First-principles data

According to r²SCAN, Ba2Lu2O5 (Ima2) (biaxial ε_∥ = +1.5%, (100) plane) has a volume per atom of 18.2 Å3/atom.
According to PBEsol, Ti2Pd2AlSb (Ama2) (at 2.5 GPa) has a volume per atom of 18.0 Å3/atom.
According to MACE-MPA-0 (machine-learned potential), Ta2WCo9 (R3m) has a formation enthalpy of -0.18 eV per atom.
According to rev-vdW-DF2, chromium hexafluoride (R-3) (biaxial ε_∥ = -0.75%, (11-20) plane) has a strain energy per atom of 0.522 meV per atom and an average in-plane normal stress (+ tensile, − compressive) of -0.228 GPa.